Calculated properties

Task: estimate the r²SCAN result for CaSc$_{5}$S$_{6}$ in No. 12.
Answer: volume 18.4 Å³ per atom

Task: estimate the r²SCAN result for CrNi$_{6}$Rh$_{2}$ in No. 12.
Answer: volume 11.6 Å³ per atom